Q: What does LAK on r2SCAN geometries give for an O atom (bonded to 2 In and 1 Ga; 3.88 Å from the defect) at an O vacancy holding one H (charge +1; as H on metal; the missing O was bonded to 2 In and 1 Ga; nearest metals Ga at 1.9 Å, In at 2.4 Å, In at 2.9 Å, Zn at 3.3 Å and Zn at 4.0 Å) in reduced-density amorphous InGaZnO₄ (ρ = 4.75 g cm⁻³) (remark: such values missed their lab check; a learned potential made the glass)?
A: The NQCC C_Q for ¹⁷O is 2.97 MHz.